{"compound": "Lu5(BO3)3(CO3)3", "space_group": "P3, #143", "method": "r2SCAN meta-GGA", "magnetization M [μB per atom]": 0.0}